Simulation summary

When Sn2GeS2Se4 (space group P3m1, No. 156) is calculated with PET-OMAD-S+D3(BJ) (machine-learned potential) (remark: doubtful: it relaxed to a cell whose proportions differ from the given one's by over 8%), the elastic constant C44 is 14.78 GPa and the Poisson's ratio (Hill average) is 0.301.